Calculated properties

## BaPtGe (space group P2_13), (210) face
r²SCAN results
remark: on (210), C next to Ba, H to Ba and Ge
r2SCAN CH4(g) dissociative chemisorption barrier: 1.1 eV
r2SCAN E_act for CH4_ads dissociation: 1.26 eV
DFT-r2SCAN transition-state energy for bond cleavage in CH4: 1.10 eV
r2SCAN energy of CH4 fragments coadsorbed on neighboring sites: 0.73 eV

## KNaGa2O4 (space group Pc)
HSE06 results
average volume per atom: 14 Å^3/atom

## NaLiMgGeSe4 (space group I-4)
r2SCAN+rVV10 results
bulk modulus B: 29 GPa

## FeRhIrGe (space group I-4m2)
r²SCAN results
heat of formation: -0.3 eV per atom

## ZrRh2 (space group Pnma), (001) face
the study of adsorption in HSE06+D4 (starting from r2SCAN's structures) results
adsorption energy of hydrogen from HSE06 with the D4 dispersion correction: -1.08 eV
OH adsorption energy (HSE06+D4): -1.13 eV
E_ads(H) − E_ads(OH) (HSE06+D4): 0.04 eV

## NdCo3Si2 (space group P6/mmm)
r²SCAN results
shear modulus: 109 GPa
elastic modulus (E): 271 GPa

## Au4Ti11N8 (space group R-3m), (0001) surface
PBEsol results
γ_surf: 1.1 J/m²

## CaVO2 (space group I4_1/amd)
r2SCAN+U results
bulk modulus B: 146 GPa

## pyrochlore Hg2Ta2O7
r2SCAN, harmonic results
minimum optical phonon frequency at q = 0 (r2SCAN, imaginary given as negative): 43 cm^-1
r2SCAN maximum zone-center phonon frequency without the nonanalytic correction: 904 cm^-1
min. cell-doubling phonon freq. (r2SCAN, imaginary as negative): 41 cm^-1
r²SCAN minimum phonon frequency (negative if imaginary, otherwise set to 0): 0 cm^-1
phonon cutoff frequency from r2SCAN: 907 cm^-1
first moment of the normalized r2SCAN phonon density of states: 302 cm^-1

## Y5W4Mo2O26 (space group P-1)
r2SCAN+U results
shear modulus: 34 GPa
elastic modulus (E): 89 GPa

## Sc6V24C25 (space group C2/m), H in an interstitial position
r²SCAN results
interstitial hydrogen binding energy: 0.52 eV
V(host + one H atom) − V(host): 0.3 Å^3

## NaAg2Mg2Ga3S8 (space group P2)
r²SCAN results
calculated minimum direct energy gap: 2.22 eV
calculated band gap in the presence of spin-orbit coupling: 2.13 eV

## Ta5PtZn2 (space group P-4m2), (210) face
r²SCAN results
γ_surf: 2.4 J/m²

## Ba4Rh6O19 (space group I23)
r²SCAN results
heat of formation: -1.5 eV per atom

## Nb8Co2Al9 (space group P-6m2)
r²SCAN results
heat of formation: -0.4 eV per atom

## Rb2Ce2Ti3O10 (space group Cmce)
HSE06 results
calculated band-gap energy: 2.0 eV

## MnCr2O5 (space group Cmcm)
r2SCAN+rVV10 results
largest atomic magnetic moment: 2.28 Bohr magnetons
volume magnetization μ0M: 0.00 T
energetic preference for ferromagnetism over the lowest-lying alternative ordering: -28 meV per magnetic atom

## InTi4N3 (space group P6_3/mmc), neutral missing In atom
r²SCAN results
vacancy-induced Δμ_tot: 0.00 Bohr magnetons

## Cs2Mg2RhSb3O12 (space group P-1)
r²SCAN results
average volume per atom: 16 Å^3/atom

## Ag2Te2Se (space group R-3m), (110) surface
r2SCAN+rVV10 results
E_vac − EF: 5.3 eV

## MgBe2Te3 (space group Cmc2_1)
G0W0@r2SCAN (with r2SCAN's spin-orbit coupling added) results
calculated minimum direct band gap (G0W0+SOC): 3.70 eV
calculated energy difference between the lowest direct and fundamental quasiparticle gaps (G₀W₀ including spin–orbit coupling): 0.19 eV

## Zr8OsW15O64 (space group R3)
r²SCAN results
remark: the magnetic order is undecided
largest atomic magnetic moment: 0.59 Bohr magnetons
volume magnetization μ0M: 0.01 T

## ordered V3Ge0.5Si0.5 (space group Pm-3)
r²SCAN results
shear modulus: 84 GPa
elastic modulus (E): 222 GPa

## Ca8Au3Si12 (space group Amm2), neutral missing Ca atom, at the Ca-rich extreme
r²SCAN results
formation energy E_f: 3.5 eV